W substituting for Co in CsCl-type CoSi (Pm-3m) (12.5% W) was studied in WC, where its density of states within about 0.4 eV of the Fermi energy equals 0.658 states/eV per atom, its spin polarization ratio near the Fermi energy equals -11.31 %, its total magnetic moment per cell equals 1.637 μB and its largest atomic spin magnetic moment equals 0.302 μB.
MnSi2 (I4/mmm) was studied in HSE06, where its density of states within about 0.4 eV of the Fermi energy equals 0.147 states/eV per atom, its spin polarization ratio near the Fermi energy equals 81.48 % and its largest atomic spin magnetic moment equals 1.329 μB.
A neutral vacant indium site in tetragonal Sc₄Ru₃In (P4/mmm) (32 atoms/cell) was studied in PBEsol, where its density of states within about 0.4 eV of the Fermi energy equals 0.569 states/eV per atom.
Within PBEsol, a substitutional germanium impurity at the aluminum site (next to 8 Al and 4 Cu) in tetragonal CuAl₄ (I4/mmm) (doped with 25% germanium) is found to have a density of states within about 0.4 eV of the Fermi energy of 0.394 states/eV per atom.
orthorhombic SrCaHgAs₂ (Cmc2₁) was studied in PBEsol, where its E_f equals -0.94 eV atom⁻¹.
Within PET-OMat-S (machine-learned potential), tetragonal Na₂CdSnS₄ (I4̄) is found to have an E_f of -0.81 eV atom⁻¹.
A substitutional platinum impurity at the palladium site (next to 10 Pd and 2 Te) in cubic Pd₇Te (Fm3̄m) (doped with 14.3% platinum) was studied in HSE06, where its density of states within about 0.4 eV of the Fermi energy equals 0.802 states/eV per atom.
A substitutional niobium impurity at the tantalum site (14-fold site) in rhombohedral Ta₆MnAl₆ (R3̄m) (1/24 substitution) was studied in r²SCAN (remark: not the ground state), where its substitution energy E_sub equals -0.19 eV.
Within r²SCAN, a substitutional indium impurity at the titanium site in MoSi2-type Ti₂Pd (I4/mmm) (1/18 substitution) is found to have a density of states within about 0.4 eV of the Fermi energy of 0.764 states/eV per atom.
A neutral Pt-on-Ag antisite in Pt2AgSe4 (P2/m) (28-atom cell, from the pure elements) was studied in r²SCAN, where its ΔEf equals 0.85 eV.
Within r2SCAN+rVV10, orthorhombic Mg₂AgGaSe₂S₂ (Fmm2) is found to have a conduction-band effective mass of 0.21 mₑ.
Within HSE06, the (10-10) surface of Ag3ZnAl6 (P-3m1) (5.1 Å film) is found to have a computed Eg of 0.00 eV.